Simulation summary

When a near-interface oxygen interstitial in a-HfO2/ML-MoS2 (0.1 Å into the monolayer MoS2 from interface 1, bonded to 1 S at charge 0, bonded to 1 H + 1 Hf at charge -2) is calculated with TASK (remark: one site in one model; a metastable level in HSE06; the defect moves or rebonds away from this site; the same calculation in HSE06 missed its lab check), the transition level above valence band of monolayer MoS2 (-1/-2) is 0.96 eV.
When a twofold-coordinated O with a dangling bond (bonded to two Al) near the a-Al2O3/monolayer-MoS2 interface (1.3 Å from interface 1 on the amorphous Al2O3 side) is calculated with r2SCAN+rVV10 (remark: one site in one model; a metastable level in HSE06; the defect moves or rebonds away from this site; the same calculation in HSE06 missed its lab check), the transition level above valence band of monolayer MoS2 (0/-1) is 0.14 eV.